First-principles data

Q: What does r2SCAN+rVV10 give for La2AgAlTe5 (space group Cmc21)?
A: The phonon free energy at 50 K is 19 meV/atom, the phonon free energy at 100 K is 11 meV/atom, the phonon free energy at 200 K is -19 meV/atom, the phonon free energy at 298 K is -61 meV/atom, the phonon free energy at 600 K is -233 meV/atom and the phonon free energy at 1000 K is -520 meV/atom.

Q: What does r2SCAN+rVV10 give for α-Hg₃S₂Cl₂?
A: The phonon free energy at 50 K is 24 meV/atom, the phonon free energy at 100 K is 16 meV/atom, the phonon free energy at 200 K is -12 meV/atom, the phonon free energy at 298 K is -51 meV/atom, the phonon free energy at 600 K is -216 meV/atom and the phonon free energy at 1000 K is -492 meV/atom.

Task: estimate the r2SCAN+rVV10 result for ZnIn₂SnAs₄ (space group I-42m).
Answer: phonon free energy at 50 K 27 meV/atom, phonon free energy at 100 K 22 meV/atom, phonon free energy at 200 K 0.0 meV/atom, phonon free energy at 298 K -34 meV/atom, phonon free energy at 600 K -179 meV/atom and phonon free energy at 1000 K -432 meV/atom

Q: What does r2SCAN+U give for FePtSbO₆ (space group P-31c)?
A: The phonon free energy at 50 K is 74 meV/atom, the phonon free energy at 100 K is 73 meV/atom, the phonon free energy at 200 K is 66 meV/atom, the phonon free energy at 298 K is 52 meV/atom, the phonon free energy at 600 K is -24 meV/atom and the phonon free energy at 1000 K is -180 meV/atom.

Task: estimate the DFT (r2SCAN) result for Li₄TaNb₃O₁₂ (space group R3).
Answer: phonon free energy at 50 K 70 meV/atom, phonon free energy at 100 K 69 meV/atom, phonon free energy at 200 K 61 meV/atom, phonon free energy at 298 K 47 meV/atom, phonon free energy at 600 K -33 meV/atom and phonon free energy at 1000 K -194 meV/atom

Q: What does DFT (r2SCAN) give for BaAg2S2 (space group I4/mmm)?
A: The phonon free energy at 50 K is 20 meV/atom, the phonon free energy at 100 K is 13 meV/atom, the phonon free energy at 200 K is -17 meV/atom, the phonon free energy at 298 K is -57 meV/atom, the phonon free energy at 600 K is -226 meV/atom and the phonon free energy at 1000 K is -509 meV/atom.

Q: What does r2SCAN+U give for Mg6MnO8 (space group Fm-3m)?
A: The phonon free energy at 50 K is 77 meV/atom, the phonon free energy at 100 K is 76 meV/atom, the phonon free energy at 200 K is 72 meV/atom, the phonon free energy at 298 K is 61 meV/atom, the phonon free energy at 600 K is -5 meV/atom and the phonon free energy at 1000 K is -147 meV/atom.

Q: What does DFT (r2SCAN) give for Ba6Mg7H26 (space group Immm)?
A: The phonon free energy at 50 K is 120 meV/atom, the phonon free energy at 100 K is 118 meV/atom, the phonon free energy at 200 K is 111 meV/atom, the phonon free energy at 298 K is 99 meV/atom, the phonon free energy at 600 K is 36 meV/atom and the phonon free energy at 1000 K is -94 meV/atom.